{"formula": "a-In–Ga–Zn–O with cation ratio In:Ga:Zn = 2:1:2", "case": "O atom (bonded to 1 In, 1 Ga and 2 Zn; 3.67 Å from the defect) at interstitial H (charge +1; as a hydroxyl; nearest metals Zn at 2.4 Å, Zn at 2.5 Å, In at 2.8 Å, Ga at 3.0 Å and In at 3.1 Å)", "xc": "DFT-r2SCAN", "remark": "not checked against measurements; a learned potential made the glass; without the cell's charged background, about 0.2 eV higher per unit of positive charge; with the core hole its sign may differ", "O 1s binding energy shift in the initial-state approximation, relative to the O mean in the pristine film [eV]": 0.06, "O 1s binding energy shift without final-state effects, relative to the same atom in the absence of the defect [eV]": 0.03}
{"formula": "rutile tin dioxide", "sg": "No. 136", "case": "argon in an interstitial position (Ar(i)), at the chemical-potential limit giving the lowest formation energy, Δμ(Ar) = 0 eV (elemental reference)", "xc": "r²SCAN with HSE06 band edges", "remark": "a lower state may be missing; not checked against measurements", "defect formation energy of the +2 charge state for EF at the valence band edge [eV]": 5.16, "defect formation energy of the +1 charge state for EF at the valence band edge [eV]": 6.39, "defect formation energy of the 0 charge state for EF at the valence band edge [eV]": 7.59, "ΔHf (EF = E_VBM + Eg/2) [eV]": 7.59}
{"formula": "amorphous SiO2 with 4.1 OH/nm²", "case": "MoO2Br2 adsorbed on a full inhibitor layer of (dimethylamino)trimethylsilane (bound by SiMe3(NMe2) + H* → SiC3H9* + C2H7N; 2.8 per nm²), 1.45 nm² surface unit cell", "xc": "HSE06-D3(BJ)//r²SCAN+rVV10", "remark": "not checked against measurements; one patch of a glass that a learned potential made; the slab has a lower form", "molecular adsorption energy (negative if bound) [eV]": -0.64}
{"formula": "monoclinic HfO2(001) sandwiched between TiN(111) electrodes", "case": "mean line of the regular O atoms 3 to 5.5 Å from the metal in the monoclinic HfO2(001) in a stack", "xc": "PBEsol on r²SCAN geometries", "remark": "one small model of the interface", "RMS deviation of per-atom initial-state O 1s shifts from their mean [eV]": 0.31}
{"formula": "wurtzite aluminum nitride", "case": "gold-for-aluminum substitution (AuAl)", "xc": "DFT-HSE06", "shortest Au–N bond length, q = +1 [angstrom]": 2.10, "Au off-site displacement, q = +1 [angstrom]": 0.01, "shortest Au–N bond length, q = 0 [angstrom]": 2.10, "Au off-site displacement, q = 0 [angstrom]": 0.11, "shortest Au–N bond length, q = -1 [angstrom]": 2.15, "Au off-site displacement, q = -1 [angstrom]": 0.05}
{"formula": "gas-phase reaction ZnF2 → ZnF + F", "xc": "a collision-limit estimate on r²SCAN-D4//PBE0-D3(BJ)", "remark": "not checked against measurements", "log10 of the upper limit to the high-pressure-limit rate constant (s⁻¹) at 200 °C": -37.3, "log10 of the upper limit to the high-pressure-limit rate constant (s⁻¹) at 300 °C": -27.8, "log10 of the upper limit to the high-pressure-limit rate constant (s⁻¹) at 400 °C": -21.2}
{"formula": "isolated K⁰–Co⁰ atom pair", "case": "lowest-lying state found, unrestricted orbitals", "xc": "scalar-relativistic r²SCAN", "S² expectation value at an internuclear distance of 1.8 Å": 2.05, "S² expectation value at an internuclear distance of 2 Å": 2.05, "S² expectation value at an internuclear distance of 2.2 Å": 2.04, "S² expectation value at an internuclear distance of 2.4 Å": 2.04}
{"formula": "an isolated pair of neutral Se and Mo atoms", "case": "lowest electronic state found, positive if the Mo end is positive", "xc": "scalar-relativistic r²SCAN", "electric dipole moment at an internuclear distance of 2.2 Å [D]": 3.70}
{"formula": "monolayer of MoS2, then modified (added O: 0.7 per nm²)", "case": "recoil ejection of O from the surface, kick along the outward normal to the O atom, which has 1 O-S bond to the surface and is outermost, 1.40 nm² cell at 0 K", "xc": "r²SCAN molecular dynamics", "remark": "not checked against measurements", "outward kinetic energy of escaped oxygen (estimated, 4.231 eV recoil) [eV]": 0.21, "outward kinetic energy of escaped oxygen (estimated, 4.409 eV recoil) [eV]": 0.48, "outward kinetic energy of escaped oxygen (estimated, 4.594 eV recoil) [eV]": 0.68, "outward kinetic energy of escaped oxygen (estimated, 4.989 eV recoil) [eV]": 1.08}
{"formula": "bare Cu(111) versus amorphous SiO2 with 4.1 OH per nm²", "case": "initial uptake of Hf(NO3)4 after the inhibitor (dimethylamino)trimethylsilane (100 Pa; a layer with a one-molecule gap in each cell wherever it stays), precursor at 10 Pa", "xc": "transition-state theory on r²SCAN+rVV10 (no better than guessing on published processes)", "remark": "this method missed its lab check on sticking probabilities; first steps on ideal surfaces, not a film's selectivity; one patch of a glass that a learned potential made; the slab has a lower form; this approach missed its lab check on selectivity; uptake on Cu(111) may be too high; uptake on SiO2 may be too high", "log10 of the ratio of the uptake rate on Cu(111) to that on SiO2 at 150 °C": 3.3, "log10 of the ratio of the uptake rate on Cu(111) to that on SiO2 at 250 °C": 2.9}
{"formula": "gas-phase reaction SbF3 → SbF2 + F", "xc": "CCSD(T)//PBE0-D3(BJ)", "bond dissociation enthalpy (BDE) at 298 K [kJ/mol]": 481.8}
{"formula": "SOCl2 adsorbed on bare CoSi2(111), ending in a Si-Co-Si trilayer", "case": "coverage 0.91 per nm², intact", "xc": "rev-vdW-DF2", "remark": "not checked against measurements; at best metastable, as a reacted form is lower in r2SCAN+rVV10", "electronic adsorption energy ΔE_ads, exothermic negative [eV]": -0.64}
{"formula": "tetragonal Os2Al3", "sg": "No. 139", "case": "Cl substituting for Os in an off-center position", "xc": "LAK + defect scattering theory", "remark": "not checked against measurements; spin-orbit coupling would change it", "isotropic average of the dilute-limit defect resistivity per at.% [μΩ cm per at.%]": 69.6}
{"formula": "gas-phase reaction ZrMeCl3 → ZrCl3 + Me", "xc": "a collision-limit estimate on PBE0-D3(BJ)", "remark": "not checked against measurements", "log10 of the upper limit to the high-pressure-limit rate constant (s⁻¹) at 200 °C": -14.2, "log10 of the upper limit to the high-pressure-limit rate constant (s⁻¹) at 300 °C": -8.6, "log10 of the upper limit to the high-pressure-limit rate constant (s⁻¹) at 400 °C": -4.8}
{"formula": "reaction IrF6(g) + 2 NH3(g) → Ir(s) + N2(g) + 6 HF(g)", "xc": "RPBE//rev-vdW-DF2", "remark": "this method missed its lab check, putting depositions too far uphill", "electronic reaction energy ΔEr [eV]": -4.35, "free energy of reaction, ΔGr, at 200 °C and a partial pressure of 1 bar for each gas [eV]": -7.26, "free energy of reaction, ΔGr, at 300 °C and a partial pressure of 1 bar for each gas [eV]": -7.82, "free energy of reaction, ΔGr, at 400 °C and a partial pressure of 1 bar for each gas [eV]": -8.37}
{"formula": "gaseous AlCl(PH3)", "case": "name: chloro(phosphine)aluminium", "xc": "CCSD(T)//ωB97X-D3(BJ)", "remark": "not checked against measurements", "vertical ionization energy [eV]": 8.47, "adiabatic IP [eV]": 7.61, "adiabatic electron affinity [eV]": 0.19, "vertical detachment energy of the anion [eV]": 0.55}